{"formula": "zero-bias junction of FE ZrO2(001) (Pca2_1) with O-terminated IrO2(100) on both sides", "case": "8 cation planes thick, rutile IrO2 strained to fit the film, single domain, polarization counted from cubic fluorite, polarized from bottom to top, with one O moved from the film's outermost layer into the electrode at the top interface, one per 80 Å², neutral cell, planes counted from the interface that the polarization points away from", "xc": "r2SCAN+rVV10", "remark": "not checked against measurements; an electrode reconstructed; the film didn't stay uniform, so its phase and any polarization are only the starting ones", "Fermi-level density of states of cation layer 1 [per eV per cation]": 0.033, "Fermi-level density of states of cation layer 2 [per eV per cation]": 0.0021, "Fermi-level density of states of cation layer 3 [per eV per cation]": 0.00017, "Fermi-level density of states of cation layer 4 [per eV per cation]": 1.5e-05, "Fermi-level density of states of cation layer 5 [per eV per cation]": 1.3e-05, "Fermi-level density of states of cation layer 6 [per eV per cation]": 0.00014}